Computed values

With r²SCAN+rVV10, we obtain for Ag<sub>2</sub>SiTeS<sub>4</sub> (P1) a shear modulus G of 14.1 GPa, an elastic modulus (E) of 38.3 GPa, a Poisson ratio (ν) of 0.35, a ρ of 4.77 g cm⁻³, a B of 37.4 GPa and a universal elastic anisotropy index of 2.0.